DFT results

## Ge2 Si2 Ti3 Zr1 [No. 6], +1.6% (010) biaxial strain, out-of-plane dimension fixed
r²SCAN results
mean nearest-neighbor separation: 2.575 Å
distance from zirconium to the closest atom in its first coordination shell: 2.688 Å
distance from Zr to its farthest first-shell neighbor: 3.037 Å

## NbSnS4, sheet
PBEsol results
mean nearest-neighbor separation: 2.492 Å
thickness d from the bottommost to the topmost atom: 3.172 Å
lattice constant a: 3.459 Å
b-axis lattice constant: 6.099 Å
average distance from the Sn site to its 6 nearest neighbors: 2.644 Å

## S8 V1 W3 [No. 25], +1.2% [001]/[100] shear strain
PBE+D3(BJ) results
mean nearest-neighbor separation: 2.377 Å
distance from vanadium to the closest atom in its first coordination shell: 2.337 Å
distance from V to its farthest first-shell neighbor: 2.363 Å

## Ge1 Si1 Ti1 [No. 22], uniaxial ε_[001] = +3%, ε⊥ = 0
PBE results
mean nearest-neighbor separation: 2.649 Å
distance from silicon to the closest atom in its first coordination shell: 2.644 Å
distance from Si to its farthest first-shell neighbor: 2.858 Å

## TaNbO4 [P21/c], -1.5% biaxial strain in the (010) plane, other dimensions held
r²SCAN results
mean nearest-neighbor separation: 1.982 Å
distance from oxygen to the closest atom in its first coordination shell: 1.980 Å
distance from O to its farthest first-shell neighbor: 2.079 Å

## Se4 Sn1 Ta1, freestanding sheet, under an in-plane biaxial strain of +2.4%
PBEsol results
mean nearest-neighbor separation: 2.631 Å
thickness d from the bottommost to the topmost atom: 3.349 Å
distance from tantalum to the closest atom in its first coordination shell: 2.581 Å
distance from Ta to its farthest first-shell neighbor: 2.625 Å

## Ge1 Pb1 Sn2 [No. 25], +1.2% [010]/[001] shear strain
PBEsol results
mean nearest-neighbor separation: 2.738 Å
distance from tin to the closest atom in its first coordination shell: 2.696 Å
distance from Sn to its farthest first-shell neighbor: 2.875 Å

## Pt4 S3 Se5 [No. 156], +4.5% [0001]/[1-100] shear strain
rev-vdW-DF2 results
mean nearest-neighbor separation: 2.477 Å
distance from selenium to the closest atom in its first coordination shell: 2.505 Å
distance from Se to its farthest first-shell neighbor: 2.531 Å